Simulation summary

r²SCAN predicts that LiN3 in C2/m has a calculated widest gap in the density of states around EF of 4.141 eV and a calculated ε(lowest unoccupied) − ε(highest occupied) of 4.141 eV.
r²SCAN+rVV10 predicts that Ge2As2Te5 in P-3m1 has a calculated widest gap in the density of states around EF of 0.302 eV and a calculated ε(lowest unoccupied) − ε(highest occupied) of 0.302 eV.